[r2SCAN+rVV10] amorphous SiO2 with a free OH density of 1.4 nm⁻², etch step (*O)3SiF + HF(g) + HF(g) → (*O)2SiF2 + *OH + HF(g) (HF breaking the Si-O back bond, with a second HF as the proton's relay), at the silicon atom that originally has one 1.58 Å Si-F bond and 1.62, 1.64 and 1.66 Å Si-O bonds, losing the 1.66 Å bond, 1.45 nm² per cell (remark: one patch of a glass that a learned potential made; one site of one small amorphous model; the surface is metastable, as it has a lower form): Si–F distance of the newly created bond at the product geometry = 1.59 Å, O–H distance of the newly created bond at the product geometry = 0.96 Å
[r2SCAN-D4//ωB97X-D3(BJ)] process CuCl(g) + e⁻ → Cu(g) + Cl⁺(g) + 2e⁻ (remark: not checked against measurements): thermodynamic threshold (T = 0 K) = 16.79 eV
[r2SCAN + T-matrix and Boltzmann transport] IGZO in R3m, Zr_In defect, ordered structure, charge state +1, phonon-carrier scattering neglected, defect concentration 1×10²⁰ cm⁻³, directionally averaged (remark: this method missed its lab check on dopants that give free carriers; the defect's scattering is probably a little low; the change in the bonds probably reaches beyond the atoms calculated; the real, disordered material conducts heat much less well): phonon thermal conductivity at 300 K with defect-induced force-constant changes but no mass difference = 23.5 W/m·K
[r2SCAN] amorphous In-Ga-Zn-O (In:Ga:Zn = 10:1:1), O atom (bonded to 4 In; 2.96 Å from the defect) (the lower in coupling of 2 such) at an O vacancy (charge 0; the missing O was bonded to 3 In; nearest metals In at 1.7 Å, In at 2.1 Å, In at 2.1 Å, In at 3.1 Å and In at 3.6 Å) (remark: such values missed their lab check; a learned potential made the glass; the sign means little, as η is near 1): ¹⁷O NMR quadrupolar coupling parameter C_Q = -1.36 MHz, electric-field-gradient (EFG) asymmetry η = 0.96
[B3LYP-D4/C-PCM] HF attack with Si–N bond breaking at the Si(NH2)2-NH site of a Si(NH2)2NH(SiH2NH) ring cluster representing silicon nitride in aqueous medium, associative pathway, 3 additional explicit waters, etchant concentration 1 mol/L (remark: this method missed its lab check; probably overstates the barrier, as another protonated group would leave first; ωB97M-V's Si-N barriers are far below those from measured etch rates): G(top) − G(bottom) at 25 °C for the two points that set the ωB97M-V barrier = 11.4 kJ/mol
[PBEsol (partly with r2SCAN force constants) + T-matrix and Boltzmann transport] C in Fd-3m, K on C's site, charge +1, 2 unpaired electrons, no free-carrier scattering, 1e20 defects/cm³ (remark: the same calculation in r2SCAN missed its lab check on dopants that give free carriers; leaves out scattering by the defect's spin or reorientation; from a small supercell, whose images affect the defect strongly; rough, as it relaxed to another structure than r2SCAN's; that move may be an artifact of one k-point; rough, as its distortion may be an artifact of one k-point): 300 K lattice thermal conductivity with phonon MFPs boundary-limited to 20 nm = 60.6 W/m·K, 300 K lattice thermal conductivity with phonon MFPs boundary-limited to 100 nm = 151 W/m·K, 300 K lattice thermal conductivity with phonon MFPs boundary-limited to 1000 nm = 266 W/m·K
[HSE06 at r2SCAN's lattice] monoclinic hafnium(IV) oxide in P2_1/c, Si_Hf-Cu_i, charge state -1, C1 symmetry: average distance between the defect Si atom and 3 neighboring O atoms = 1.699 Å
[r2SCAN+rVV10] Ru_3 cluster on monolayer WSe2, energetically preferred 3D or upright adsorption geometry: d_min(Ru-Ru) in the cluster = 2.32 Å, minimum distance to surface Se atoms = 2.32 Å, cluster charge by Bader (QTAIM) partitioning = 0.25 e, total Hirshfeld spin moment of the cluster = 2.0 Bohr magnetons, cluster–support adhesion energy, E_adh (gas-phase cluster fixed in the adsorbed geometry as reference, positive for binding) = 2.59 eV